S substituting for Si at the (114)[1-10] symmetric tilt grain boundary in C11b WSi2, substituting for Si 0.2 Å from the boundary plane, one solute atom per 0.82 nm²
functional: r2SCAN
remark: not checked against measurements
impurity segregation energy with respect to a substitutional lattice site in bulk WSi₂ (negative if bound): -1.52 eV

Cu replacing W at the coincidence heterointerface of the tetragonal polymorph of WSi₂, (110) face, and the Ti-terminated (111) face of TiN, solute coverage 1 atom per 0.71 nm², 4:9 coincidence cell, 0.2° rotation, TiN strained 1.2% and 0.4%
functional: r2SCAN
remark: not checked against measurements; an idealized interface, with no sites tried inside the TiN
solute binding energy at the most stable site relative to a substitutional site in bulk WSi₂, negative if bound: -2.44 eV

Si substituting for W at the coincidence interface of tetragonal WSi2(110) with Si-terminated 3C-SiC(111), one antisite atom per 0.71 nm², 4:9 coincidence of surface cells, 0.2° rotation, SiC strained by -1.7% and -2.5%
functional: RPBE
remark: not checked against measurements; an idealized interface, with no sites tried inside the SiC
solute binding energy at the most stable site relative to a substitutional site in bulk WSi₂, negative if bound: -2.68 eV